Formula  System  Method  Mass density [g/cm³]  Mean distance to the closest neighbouring atom [Å]  Shortest Rh–neighbor distance in the first coordination shell [Å]  Longest Rh–neighbour distance in the first coordination sphere [Å]  Strain component in the direction normal to (110) [%]
B2 InRh  biaxially strained by +1.6% in the (110) plane  r²SCAN  10.83  2.758  2.758  2.819  -1.706